Simulation summary

wurtzite GaN co-doped with Li (2.08% of cation sites) and Si (4.17% of cation sites), stress-free, single Ga45Si2LiN48 special quasirandom structure, lowest-barrier path found without constraints for polarization reversal in 48 formula units by r2SCAN+rVV10 => saddle-point volume per cation site 22.86 Å³, c/a ratio at the saddle point 1.639, calculated band gap (at the transition state) 1.94 eV